{"formula": "Hf3SnB", "sg": "Cmcm", "xc": "r2SCAN meta-GGA", "mean interband ε2 from 800 to 2500 nm": 18}
{"formula": "InOF", "sg": "Pbcm", "xc": "r2SCAN meta-GGA", "electrons per atom (filled shells, F 2p)": 5.6, "band centre from the valence band top (filled shells, F 2p) [eV]": -3.63}